Computed values

Formula	Case	Theory	Remark	Result
reaction Ru(Cp)* → Ru(cyclo[CCHCHCHCH])* + H* on Ru(0001) precovered with 3.9 N per nm²	slab area 1.02 × 10⁻¹⁴ cm² per cell	harmonic transition-state theory on r²SCAN+rVV10//rev-vdW-DF2	the same calculation in rev-vdW-DF2 missed its lab check on clean surfaces' barriers; the layer rearranges into a higher form than its reference, and a lower one may exist; the search may have missed a lower arrangement of the layer	log₁₀ of the forward rate constant k$_f$ (s⁻¹) at 200 °C 1.3; log₁₀ of the forward rate constant k$_f$ (s⁻¹) at 300 °C 3.2; log₁₀ of the forward rate constant k$_f$ (s⁻¹) at 400 °C 4.6; log10(k$_{rev}$/s⁻¹) at 300 °C, per site at unit coverages 8.9
breakdown of CH$_3$C(CH)N already adsorbed on molybdenum (110) into CH$_3$CN* and CH*	-	harmonic transition-state theory on optB88-vdW//rev-vdW-DF2	the same calculation in rev-vdW-DF2 missed its lab check on barriers	log₁₀ of the forward rate constant k$_f$ (s⁻¹) at 200 °C 6.5; log₁₀ of the forward rate constant k$_f$ (s⁻¹) at 300 °C 7.6; log₁₀ of the forward rate constant k$_f$ (s⁻¹) at 400 °C 8.5; log10(k$_{rev}$/s⁻¹) at 300 °C, per site at unit coverages 1.3
decomposition of surface-bound AlHBr$_2$ to surface-bound AlHBr and bromine adatom on W(110)	-	harmonic transition-state theory on optB88-vdW//rev-vdW-DF2	the same calculation in rev-vdW-DF2 missed its lab check on barriers; the saddle is mainly another motion than the bond's breaking	log₁₀ of the forward rate constant k$_f$ (s⁻¹) at 200 °C 12.0; log₁₀ of the forward rate constant k$_f$ (s⁻¹) at 300 °C 12.0; log₁₀ of the forward rate constant k$_f$ (s⁻¹) at 400 °C 12.1; log10(k$_{rev}$/s⁻¹) at 300 °C, per site at unit coverages 7.0; log10 of the reactive sticking probability at 300 °C 0.0
bond scission in adsorbed CCCC to give 2 C2* on the Al/Rh-terminated surface of RhAl(110)	-	harmonic transition-state theory on RPBE//rev-vdW-DF2	-	log₁₀ of the forward rate constant k$_f$ (s⁻¹) at 200 °C -1.2; log₁₀ of the forward rate constant k$_f$ (s⁻¹) at 300 °C 1.3; log₁₀ of the forward rate constant k$_f$ (s⁻¹) at 400 °C 3.0; log10(k$_{rev}$/s⁻¹) at 300 °C, per site at unit coverages -2.0
the reaction SiCl* + H* → HCl* + Si* on Ni/Si-terminated NiSi(111)	-	harmonic transition-state theory on rev-vdW-DF2	this method missed its lab check on barriers	log10(k$_f$/s⁻¹) at 200 °C, per site at unit coverages -4.2; log10(k$_f$/s⁻¹) at 300 °C, per site at unit coverages -1.2; log10(k$_f$/s⁻¹) at 400 °C, per site at unit coverages 0.9; log10(k$_{rev}$/s⁻¹) at 300 °C, per site at unit coverages 10.7
decomposition of surface-bound CHCHO to surface-bound C$_2$H$_2$ and oxygen adatom on Ir(211)	-	harmonic transition-state theory on rev-vdW-DF2	this method missed its lab check on barriers	log₁₀ of the forward rate constant k$_f$ (s⁻¹) at 200 °C 2.8; log₁₀ of the forward rate constant k$_f$ (s⁻¹) at 300 °C 4.5; log₁₀ of the forward rate constant k$_f$ (s⁻¹) at 400 °C 5.7; log10(k$_{rev}$/s⁻¹) at 300 °C, per site at unit coverages -1.5
the reaction cyclo[CCCCHCHCH]* → CCHCHCHCC* on Al-terminated Al3Ti(110)	-	harmonic transition-state theory on r²SCAN+rVV10//rev-vdW-DF2	the same calculation in rev-vdW-DF2 missed its lab check on barriers; the saddle has no imaginary mode on a rigid slab	log₁₀ of the forward rate constant k$_f$ (s⁻¹) at 200 °C 0.1; log₁₀ of the forward rate constant k$_f$ (s⁻¹) at 300 °C 2.4; log₁₀ of the forward rate constant k$_f$ (s⁻¹) at 400 °C 4.0; log10 k$_r$ (s⁻¹) for the reverse reaction at 300 °C 7.7
breakdown of Rh(CH$_2$CHCH$_2$)(CO)$_2$ already adsorbed on rhodium (111) into Rh(CO)$_2$* and CH$_2$CHCH$_2$*	-	harmonic transition-state theory on r²SCAN+rVV10//rev-vdW-DF2	the same calculation in rev-vdW-DF2 missed its lab check on barriers; DFT didn't follow the whole path; the slab's lower magnetic state isn't used	log₁₀ of the forward rate constant k$_f$ (s⁻¹) at 200 °C 7.9; log₁₀ of the forward rate constant k$_f$ (s⁻¹) at 300 °C 8.7; log₁₀ of the forward rate constant k$_f$ (s⁻¹) at 400 °C 9.2; log10(k$_{rev}$/s⁻¹) at 300 °C, per site at unit coverages 6.1; log10 of the reactive sticking probability at 300 °C 0.0
MoSi2(10-11) surface reaction SiFI3* → SiFI2* + I* (hexagonal crystal structure, Si-terminated slab)	-	harmonic transition-state theory on RPBE//rev-vdW-DF2	the reactant is unbound in this method, so this means little	log₁₀ of the forward rate constant k$_f$ (s⁻¹) at 200 °C 5.9; log₁₀ of the forward rate constant k$_f$ (s⁻¹) at 300 °C 7.1; log₁₀ of the forward rate constant k$_f$ (s⁻¹) at 400 °C 7.9
CHCHCHC* -> CHCHCH* + C* at the Si-terminated tetragonal WSi$_2$ (112) surface	-	harmonic transition-state theory on r²SCAN+rVV10//rev-vdW-DF2	the same calculation in rev-vdW-DF2 missed its lab check on barriers; the surface itself rearranges; the barrier may be too low, as DFT didn't follow the whole path; a much lower path may exist	log₁₀ of the forward rate constant k$_f$ (s⁻¹) at 200 °C -6.0; log₁₀ of the forward rate constant k$_f$ (s⁻¹) at 300 °C -2.7; log₁₀ of the forward rate constant k$_f$ (s⁻¹) at 400 °C -0.3; log10(k$_{rev}$/s⁻¹) at 300 °C, per site at unit coverages 4.8
splitting of CH$_2$NH$_2$* into CH$_2$* + NH$_2$* on the mixed aluminum/nickel-terminated NiAl(110) surface	-	harmonic transition-state theory on optB88-vdW//rev-vdW-DF2	the same calculation in rev-vdW-DF2 missed its lab check on barriers	log₁₀ of the forward rate constant k$_f$ (s⁻¹) at 200 °C 2.5; log₁₀ of the forward rate constant k$_f$ (s⁻¹) at 300 °C 4.4; log₁₀ of the forward rate constant k$_f$ (s⁻¹) at 400 °C 5.8; log10(k$_{rev}$/s⁻¹) at 300 °C, per site at unit coverages 3.8
decomposition of surface-bound Al(N(CH$_3$)$_2$)(Me-amd) to adsorbed Al(N(CH$_3$)$_2$) and adsorbed N,N'-dimethylacetamidinate on the Al/Ir-terminated (110) face of IrAl	Me-amd: N,N'-dimethylacetamidinate	harmonic transition-state theory on rev-vdW-DF2	this method missed its lab check on barriers; DFT didn't follow the whole path	log₁₀ of the forward rate constant k$_f$ (s⁻¹) at 200 °C 2.2; log₁₀ of the forward rate constant k$_f$ (s⁻¹) at 300 °C 3.9; log₁₀ of the forward rate constant k$_f$ (s⁻¹) at 400 °C 5.1; log10(k$_{rev}$/s⁻¹) at 300 °C, per site at unit coverages 8.2
reaction Ti(N(CH3)2)3* → Ti(N(CH3)2)2* + N(CH3)2* on Si-terminated C54-TiSi2(111)	-	harmonic transition-state theory on RPBE//rev-vdW-DF2	no saddle, as the path falls straight to the products	log₁₀ of the forward rate constant k$_f$ (s⁻¹) at 200 °C 8.8; log₁₀ of the forward rate constant k$_f$ (s⁻¹) at 300 °C 9.5; log₁₀ of the forward rate constant k$_f$ (s⁻¹) at 400 °C 9.9; log10(k$_{rev}$/s⁻¹) at 300 °C, per site at unit coverages 6.5
the reaction Pt(Cp)* → Pt(cyclo[CCHCHCHCH])* + H* on Si-terminated PtSi(011) (axes b < a < c)	-	harmonic transition-state theory on r²SCAN+rVV10//rev-vdW-DF2	the same calculation in rev-vdW-DF2 missed its lab check on barriers; the barrier may be too low, as DFT didn't follow the whole path	log₁₀ of the forward rate constant k$_f$ (s⁻¹) at 200 °C 6.0; log₁₀ of the forward rate constant k$_f$ (s⁻¹) at 300 °C 7.4; log₁₀ of the forward rate constant k$_f$ (s⁻¹) at 400 °C 8.3; log10(k$_{rev}$/s⁻¹) at 300 °C, per site at unit coverages 2.9
reaction ScCp2* → Sc(cyclo[CCHCHCHCH])(Cp)* + H* on Al/Sc-terminated Al3Sc(111)	-	harmonic transition-state theory on r²SCAN+rVV10//rev-vdW-DF2	the same calculation in rev-vdW-DF2 missed its lab check on barriers	log₁₀ of the forward rate constant k$_f$ (s⁻¹) at 200 °C 5.9; log₁₀ of the forward rate constant k$_f$ (s⁻¹) at 300 °C 7.2; log₁₀ of the forward rate constant k$_f$ (s⁻¹) at 400 °C 8.0; log10(k$_{rev}$/s⁻¹) at 300 °C, per site at unit coverages 1.8
decomposition of adsorbed Mo(C$_6$H$_6$)(NH$_2$) to adsorbed Mo(C$_6$H$_6$) and NH$_2$ over the Mo/N-terminated (001) surface of β-Mo$_2$N	-	harmonic transition-state theory on r²SCAN+rVV10//rev-vdW-DF2	the same calculation in rev-vdW-DF2 missed its lab check on barriers	log₁₀ of the forward rate constant k$_f$ (s⁻¹) at 200 °C 5.9; log₁₀ of the forward rate constant k$_f$ (s⁻¹) at 300 °C 7.1; log₁₀ of the forward rate constant k$_f$ (s⁻¹) at 400 °C 8.0; log10(k$_{rev}$/s⁻¹) at 300 °C, per site at unit coverages 9.3